{"formula": "clean MgO(100) surface", "case": "one impact of a neutral 35 eV Ar atom, incident along the normal, aimed at a point 0.1 Å from the middle of the widest gap between the top atoms, on a line that passes 1.40 Å from O at the top and 1.45 Å from Mg at the top, slab at 0 K, at the moment of the greatest force on the projectile", "xc": "r2SCAN molecular dynamics", "remark": "the total energy wasn't well conserved; one trajectory, not a mean", "E_kin of the projectile [eV]": 16.37}